DFT results

Crystal	Space group	Method	Formation energy [eV per atom]
BaRhSbF	P4/nmm	DFT (r2SCAN)	-2.08